{"formula": "ThPTe", "sg": "P4/nmm, No. 129", "xc": "r2SCAN+SOC", "volume per atom [Å3/atom]": 26.6}
{"formula": "Hf₂ZrTiO₈", "sg": "Pmmm, No. 47", "xc": "MACE-MPA-0+D3(BJ) (machine-learned potential)", "volume per atom [Å3/atom]": 12.2}